bismuth- and tantalum-doped TiO₂ anatase (1 Bi and 1 Ta in place of titanium in 16 formula units), lowest-energy configuration found, zero stress, space group P1 by r2SCAN+rVV10 (remark: not checked against measurements) -> lattice constant along the shortest axis 3.783 Å, median cell edge length 3.812 Å, largest of the lattice constants a, b and c 9.893 Å, volume per formula unit 35.67 Å^3, greatest distance of any atom from its ideal site 0.67 Å
anatase-type TiO₂ with Ce occupying 1 of the Ti sites in 16 formula units, cell and ions fully relaxed at 0 GPa, C2 by r2SCAN+rVV10 (remark: not checked against measurements) -> lattice constant along the shortest axis 3.803 Å, median cell edge length 3.803 Å, largest of the lattice constants a, b and c 9.711 Å, volume per formula unit 35.11 Å^3, greatest distance of any atom from its ideal site 0.24 Å